Computed values

Crystal	Theory	Result
Cmce Ba2PdF6(100) on F-43m InP(100)	r²SCAN+rVV10	W_sep 0.978 J m-2; minimum interfacial distance 2.20 Å; interfacial dipole shift -1.03 eV
I41/amd Sn(101) on P63/mmc Pt2Si3(0001)	r²SCAN+rVV10	minimum interfacial distance 2.67 Å